formula, symmetry, theory, atomic volume [Å3/atom]
TiNiAs, Pnma, SevenNet-l3i5 (machine-learned potential), 13.8